Computed values

* wurtzite AlN (P63mc), Ge on Al's site next to Li on Al's site, charge 0, spin 1/2, about Cs symmetry, nucleus: Al with 4 N at 1.87 to 1.91 Å, 1.89 Å from the atom with the most spin, mean of 2 alike: DD-PBE0 on HSE06 geometries e²qQ/h of ²⁷Al 5.48 MHz, net unpaired spin inside the atomic Voronoi polyhedron -0.003 electrons
* α-Al2O3, Be_{Al} defect, charge +1, spin 1, about C1 symmetry, nucleus: Al with 6 O at 1.82 to 1.98 Å, 1.89 Å from the atom with the most spin: hybrid DFT (HSE06) e²qQ/h of ²⁷Al -2.75 MHz, η_EFG 0.15, net unpaired spin inside the atomic Voronoi polyhedron -0.008 electrons, l = 0 projected spin population in the atom's PAW sphere -0.003 electrons, N_p↑ − N_p↓ in the atom's PAW sphere -0.005 electrons, d-orbital spin population in the atom's PAW sphere -0.001 electrons